Simulation summary

W5HfCN5 (#156) by DFT-PBE (remark: doubtful: it includes the strain energy of another functional's geometry) → energy of formation -0.05 eV/atom
2H-tungsten telluride (#194), -0.75% [1-100] uniaxial strain by HSE06@PBE → theoretical smallest direct gap 1.438 eV